First-principles data

Calculations on Al3Ni (R-3m) (-0.75% biaxial strain parallel to (0001)) with GGA-PBEsol yield a length of lattice vector a of 2.795 angstrom, a crystal density of 4.121 g cm⁻³, an average nearest-neighbour interatomic distance of 2.531 angstrom, a shortest bond length from Al to its first coordination sphere of 2.443 angstrom, a longest Al–neighbour distance in the first coordination sphere of 2.829 angstrom and an out-of-plane strain ε_⊥ for the (0001) orientation of 0.538 %. When unstrained Al3Ni (Pnma) is measured, the density is 4 g/cm³. Calculations on TaNbO5 (P1) (P1 order with 67% unlike pairs) with SevenNet-l3i5 (machine-learned potential) (remark: doubtful: the cells may differ in a second way, such as a distortion that only some of them made, so their differences needn't come from the stated change) yield a cell volume per atom of 14.4 Å^3/atom. Calculations on Ni2CoFe2 (I4mm) with AM05 yield a calculated E_gap of 0.00 eV. Calculations on Co2P (Fm-3m) with GGA-PBEsol yield a wavenumber of the lowest-lying optical phonon at the Brillouin zone centre (negative if imaginary) of 309.2 cm⁻¹. With GFN1-xTB (tight binding), we obtain for Ge5Si (Imm2) a cell volume per atom of 23.9 Å^3/atom. With GGA-PBEsol, we obtain for InBPAs (R3m) a cell volume per atom of 19.2 Å^3/atom. With WC, we obtain for trigonal BaSi2 (P-3m1) (remark: doubtful) a ⟨v_F⟩ of 5.730 10⁵ m/s. Calculations on BaSrF2Cl2 (Imma) (+1% uniaxial strain along [010], other dimensions held) with PBE+D3(BJ) yield a calculated min. direct gap of 5.671 eV. Calculations on Al3Ga3N4As2 (Amm2) (at 5 GPa) with GGA-PBE yield a DOS near E_F (about ±0.4 eV) of 0.212 states/eV per atom. With SevenNet-l3i5 (machine-learned potential), we obtain for Ti2La2O5Se (P4/mmm) an E_form of -2.81 eV/atom. With PBE0@PBE, we obtain for cubic GaP (+2% uniaxial strain parallel to [110]) a calculated min. direct gap of 3.265 eV. Measurements on unstrained GaP (F-43m) find a smallest direct gap of 2.77 eV (E0 transition). Calculations on KRbPb2O3 (R-3m) with LDA yield a calculated min. direct gap of 1.365 eV. With HSE06@PBE, we obtain for ordered Ge0.25Si0.75 (P-4m2) (-1% biaxial strain parallel to (100)) a calculated E_gap of 0.86 eV. Calculations on Mo4Al2CN (P-3m1) with SevenNet-l3i5 (machine-learned potential) yield a G_VRH of 57.37 GPa, a VRH Young's modulus of 155.4 GPa, a single-crystal elastic constant C11 of 219.3 GPa, a single-crystal elastic constant C12 of 129.1 GPa, a single-crystal elastic constant C13 of 154.6 GPa and a single-crystal elastic constant C33 of 337.9 GPa. With GGA-PBEsol, we obtain for NbTiSi4 (F222) (-1.5% biaxial strain parallel to (001)) a cell volume per atom of 13.7 Å^3/atom. Calculations on MoW2O9 (P-3m1) with PET-MAD-S 1.6 (machine-learned potential) yield a cell volume per atom of 13.7 Å^3/atom. With GW (G0W0 from PBE), we obtain for ordered Ge0.1Si0.9 (I-4) a calculated E_gap of 1.03 eV. With GGA-PBEsol, we obtain for ScCu2 (P6/mmm) (at 3 GPa) a cell volume per atom of 14.6 Å^3/atom. Calculations on CdAu2Ca (Fm-3m) with PET-OMat-S (machine-learned potential) yield an E_form of -0.59 eV/atom. Calculations on SnZnO3 (R32) (+2.4% biaxial strain parallel to (0001)) with rigid-ion Morse (force field) yield a cell volume per atom of 11.5 Å^3/atom. With r²SCAN, we obtain for K6CSe (P-6m2) (remark: doubtful: it includes the strain energy of another functional's geometry) an E_form of 0.18 eV/atom. Calculations on CrTa2C2 (R-3m) with GGA-PBEsol yield a cell volume per atom of 11.6 Å^3/atom. Calculations on ordered In0.5Ga0.5P0.5As0.5 (P1) (P1 configuration, 58% heteroatomic pairs) with GGA-PBE yield an E_form of -0.29 eV/atom. With AM05, we obtain for Ti4LaPb2LiO12 (I4/mmm) (remark: doubtful: it includes the strain energy of another functional's geometry) an E_form of -2.74 eV/atom.